DFT results

Within TM, calcium incorporated on the ruthenium sublattice in ruthenium diboride (RuB2) in Pmmn (1/8 substitution) (remark: doubtful: it includes the strain energy of another functional's geometry) is found to have a substitutional energy of 4.57 eV. Germanium incorporated on the indium sublattice (site 1 of 5) in AlIn5P4Sb2 in P1 (1/20 substitution) was studied in HSE (remark: doubtful: it includes the strain energy of another functional's geometry), where its substitutional energy equals 0.91 eV. Hafnium incorporated on the tungsten sublattice in GeSi3VW in Amm2 (1/6 substitution) was studied in LDA (remark: doubtful: it includes the strain energy of another functional's geometry), where its substitutional energy equals 0.24 eV. P substituting for N (6-fold site) in Ba2VN3 in Cmcm (1 in 18) was studied in GGA-PBEsol, where its substitutional energy equals 1.02 eV. Manganese incorporated on the chromium sublattice in CrMo2O6V in R3 (1/4 substitution) was studied in mBEEF (remark: doubtful: it includes the strain energy of another functional's geometry), where its substitutional energy equals 0.91 eV. Within GGA-PBEsol, tellurium incorporated on the sulfur sublattice in BiGaO2S in P4mm (1/6 substitution) is found to have a substitutional energy of 1.60 eV. Within GGA-PBEsol, Lu substituting for Ca in CaV2O5 in P21/m (1 in 4) (remark: doubtful: it relaxed to a cell whose proportions differ from the given one's by over 8%) is found to have a substitutional energy of -0.11 eV. Be substituting for Al (site 1 of 3) in MoAl5 in P6322 (1 in 40) was studied in r2SCAN+SOC (remark: doubtful: it includes the strain energy of another functional's geometry), where its substitutional energy equals 0.89 eV. Palladium incorporated on the cobalt sublattice in Heusler Co2HfSn in Fm-3m (1/16 substitution) was studied in r²SCAN, where its substitutional energy equals -0.40 eV. Within GGA-PBEsol, Na substituting for Y (15-fold site) in Y5Si3 in P63/mcm (1 in 20) is found to have a substitutional energy of 1.84 eV. Rh substituting for Cu in Au3Cu in Pm-3m (1 in 8) was studied in vdW-DF3-opt1 (remark: doubtful: it includes the strain energy of another functional's geometry), where its substitutional energy equals 0.65 eV. Si substituting for Ga in In3Ga2AlAs6 in Pmm2 (1 in 4) was studied in r2SCAN+SOC (remark: doubtful), where its substitutional energy equals 1.49 eV. Within r²SCAN, zinc incorporated on the cadmium sublattice (next to 3 S and 1 Se) in Cd6S4SeTe in P1 (1/24 substitution) is found to have a substitutional energy of -0.01 eV. Niobium incorporated on the zirconium sublattice (next to 3 Ir and 4 P) in IrPZr2 in P-1 (1/16 substitution) was studied in PET-OMat-S (machine-learned potential), where its substitutional energy equals 1.07 eV. As substituting for Ge in Au3Cu2Ge in P4/mmm (1 in 4) was studied in AM05 (remark: doubtful: it includes the strain energy of another functional's geometry), where its substitutional energy equals 0.28 eV. Within HSE, molybdenum incorporated on the niobium sublattice in niobium(II) sulfide (NbS) in P-3m1 (1/18 substitution) is found to have a substitutional energy of 1.48 eV.